DFT results

* pristine copper (111) substrate, C atom (bonded to 3 H and N; one of 8 alike) of intact adsorbed Sn(NMe2)4, θ = 0.67 nm⁻²: PBEsol ΔSCF on r2SCAN+rVV10 geometries (remark: not checked against measurements; partly dissociated, with a bond stretched by over 18%; at best metastable, as a reacted form is lower; a charge-transfer final state, so the main line may lie higher) vacuum-referenced C 1s binding-energy shift (using the adsorbate-free surface work function) relative to C bonded to 3 H and N in gaseous Sn(NMe2)4 -0.84 eV
* hydroxylated α-cristobalite SiO2(101) (single silanols, 4.9 OH/nm²), band of the C-H stretch of CH3 bonded to N (one mode per cell) at the reacting site after the step O-H* + HfCp(NMe2)3 → O-Hf(NMe2)3* + CpH, A_cell = 1.6 nm²: PBEsol (remark: not checked against measurements; the product may have lower forms; rough, from few k-points) infrared band strength per cell, summed over the two in-plane axes 1.8 km/mol
* bare AlN(10-10) surface, C atom (bonded to 3 C and Ru; one of 2 alike) of intact adsorbed Ru(EtCp)2, θ = 0.59 nm⁻²: HSE06 ΔSCF on r2SCAN+rVV10 geometries (remark: its lab check passed, but had no case like this; partly dissociated, with a bond stretched by over 18%) E_B(C 1s) (adsorbate-free surface E_vac = 0, calibrated to one experimental line) 289.59 eV
* a single Pt adatom on monolayer 1T-HfSe2: PBEsol (remark: the same calculation in r2SCAN+rVV10 missed its lab check on metal adatoms) atomic adsorption energy with respect to the isolated atom (negative means binding) -5.397 eV
* extra Mn atom in fluorosilicate glass (SiOF) with 7% F, in the 0 charge state, mean over the most stable site of each cell: PBEsol on r2SCAN geometries (remark: not checked against measurements; the glass is a bond-switching model) heat of solution relative to bulk Mn 3.13 eV, solution energy relative to a free Mn atom -1.42 eV
* bare monoclinic ZrO2(-111), C atom (in C3H9Si; bonded to 3 H and Si; one of 3 alike) of reacted SiMe3(OMe) (split into C3H9Si (on O) and CH3O (on Zr)), coverage 0.75 per nm²: HSE06 ΔSCF on r2SCAN+rVV10 geometries (remark: its lab check passed, but had no case like this; other products may be lower) E_B(C 1s) (adsorbate-free surface E_vac = 0, calibrated to one experimental line) 289.62 eV
* SiO2 on Si(001), Si dangling bond (backed by three Si, a centre of the Pb family) near the interface, 0.9 Å into the Si from interface 1, total charge 0, reaction: Si• + H2 → Si-H + H: r2SCAN (remark: one path at one site in one model; the released atom ends up bonded, not free; the products have a lower arrangement; the same calculation in HSE06 missed its lab check) reverse barrier 0.34 eV, total-energy change from initial to final state 0.14 eV
* SiH3Cl adsorption on CoSi(100) terminated by both Co and Si, bearing 1.9 preadsorbed ethylcyclopentadienyl ligands per nm², lateral cell area: 1.56 nm²: optB88-vdW//rev-vdW-DF2 (remark: the same calculation in rev-vdW-DF2 missed its lab check on clean surfaces; it may split as it lands) adsorbate binding energy (negative = attractive) -1.61 eV